Relaxed structures from a DFT study of the reaction WOF4* → WOF3* + F* on Si-terminated tetragonal WSi2(112) precovered with 12.1 O per nm²

They can include metastable forms and reference structures, such as a clean host or a free molecule. Learned potentials proposed many of the starting structures, and made any amorphous part.

A slab (O15Si60W24), relaxed in rev-vdW-DF2 with the first 48 atoms held:
99
Lattice="12.8777 0 0 -3.2607 9.6582 0 0 0 25" pbc="T T F"
Si 3.079 3.092 6
Si 9.518 3.092 6
Si -0.154 6.311 6
Si 6.285 6.311 6
Si 3.051 9.531 6
Si 9.49 9.531 6
Si 5.51 2.3 6.67
Si 11.949 2.3 6.67
Si 2.276 5.519 6.67
Si 8.715 5.519 6.67
Si -0.957 8.739 6.67
Si 5.482 8.739 6.67
W 1.479 1.485 7.322
W 7.918 1.485 7.322
W 4.685 4.705 7.322
W 11.124 4.705 7.322
W 1.451 7.924 7.322
W 7.89 7.924 7.322
Si 3.887 0.671 7.973
Si 10.326 0.671 7.973
Si 0.654 3.89 7.973
Si 7.093 3.89 7.973
Si 3.86 7.109 7.973
Si 10.299 7.109 7.973
Si 3.085 3.098 8.643
Si 9.524 3.098 8.643
Si -0.148 6.317 8.643
Si 6.29 6.317 8.643
Si 3.057 9.537 8.643
Si 9.496 9.537 8.643
W 5.493 2.283 9.294
W 11.932 2.283 9.294
W 2.26 5.503 9.294
W 8.699 5.503 9.294
W -0.973 8.722 9.294
W 5.465 8.722 9.294
Si 1.462 1.468 9.946
Si 7.901 1.468 9.946
Si 4.668 4.688 9.946
Si 11.107 4.688 9.946
Si 1.435 7.907 9.946
Si 7.874 7.907 9.946
Si 3.893 0.676 10.616
Si 10.332 0.676 10.616
Si 0.66 3.896 10.616
Si 7.099 3.896 10.616
Si 3.866 7.115 10.616
Si 10.304 7.115 10.616
W 9.515 3.082 11.209
W -0.158 6.301 11.175
W 3.06 9.539 11.195
W 9.476 9.542 11.243
W 3.098 3.116 11.268
W 6.283 6.295 11.251
Si 5.516 2.329 11.992
Si 2.171 5.502 11.984
Si 8.697 5.522 12.048
Si 5.384 8.639 12.019
Si -0.962 8.739 12.025
Si 11.844 2.244 12.098
Si 1.569 1.458 12.545
Si 8.069 1.484 12.526
Si 11.253 4.729 12.549
Si 8.023 7.908 12.519
Si 1.496 7.987 12.525
Si 4.79 4.766 12.722
W 3.963 0.683 13.142
W 0.683 3.833 13.18
W 7.197 3.88 13.227
W 3.71 7.105 13.194
W 10.409 7.072 13.171
W 10.283 0.569 13.269
Si 3.034 2.91 13.869
O 9.189 3.779 14.545
Si 2.382 5.424 14.524
O -0.547 7.058 14.478
O 5.77 0.644 14.68
Si 6.706 2.017 14.738
O 6.341 9.147 14.777
Si -2.732 8.76 14.931
O 0.103 2.897 14.972
Si -0.211 5.442 14.955
Si 9.848 5.351 14.988
Si 0 8.644 14.956
Si 11.814 1.806 15.081
Si 9.401 2.182 15.092
Si 7.101 5.571 15.113
Si 5.229 7.93 15.05
Si 2.792 8.586 15.108
O 12.331 0.258 15.343
O 6.126 6.7 15.749
O 7.948 1.792 15.811
O -1.606 5.105 15.829
O 1.249 5.584 15.784
O -1.378 9.077 15.818
O 8.521 5.758 15.941
O 1.335 8.399 15.907
O 4.096 8.541 16.143
O 10.645 2.202 16.193
